Computed values

monoclinic tantalum oxide nitride [No. 12], Ti-for-Ta substitution, site 4i at 0.19 0 0.8, in the growth that favours it most
functional: r2SCAN with HSE06 band edges
remark: further charges may be stable
formation energy ΔEf with the Fermi level at the center of the bandgap: 1.58 eV

CdTe [F-43m], K migration by the interstitial mechanism, zinc-blende, charge +1
functional: r2SCAN
migration barrier for 3D percolation: 0.97 eV

4H-carborundum [No. 186], complex of a B-for-C substitution and the C self-interstitial
functional: r2SCAN
remark: B_C–C_i(+2) has rearranged away from the named sites; B_C–C_i(+1) has rearranged away from the named sites
(2+/+) level relative to the valence band maximum: 1.10 eV

D03 TaW3, zirconium dissolved at low concentration
functional: r2SCAN
remark: it replaces Ta
enthalpy of dissolution per solute atom at saturation: 0.90 eV
change in volume on solute incorporation: 2.4 Å³ per solute atom